Simulation summary

[optB88-vdW] barium palladium germanide (BaPdGe3) (I4mm), at 2 GPa: lowest ω_opt(Γ) (< 0 if imaginary) = 91.08 cm-1
[HSE06] AlAsInP (Pmc21) (remark: doubtful: it includes the strain energy of another functional's geometry): ΔHf = -0.49 eV/atom